ordered TiNb<sub>0.5</sub>Ta<sub>1.5</sub>N<sub>3</sub> [R3, rhombohedral], on the lattice of Ti2NbMo3N6 | vdW-DF-cx | D(E) averaged from about 0.4 eV below to about 0.4 eV above E<sub>F</sub> 0.377 states/eV per atom
Ti2WMoS2Se6 [Pmm2], +2% biaxial strain in the (010) plane | HSE06+D3(BJ) | D(E) averaged from about 0.4 eV below to about 0.4 eV above E<sub>F</sub> 0.276 states/eV per atom | strain energy 10.42 meV/atom | mean in-plane stress σ<sub>∥</sub> (positive = tensile) 4.277 GPa